First-principles data

A Hg substitutional on Al (site 2 of 3) in Al3B5P5As3 (space group P3m1) (1 of 9 replaced) was studied in PBEsol+D3(BJ) (remark: doubtful: it includes the strain energy of another functional's geometry), where its energy of substitution equals 1.25 eV.